Computed values

At the r2SCAN+U level, ZnGa₂O₄ (zinc gallate) (space group No. 74) shows a density of 6.22 g/cm³ and an energy above competing phases of 57 meV/atom. Measurements on ZnGa2O4 (Fd-3m) find a density of 6.15 g/cm³.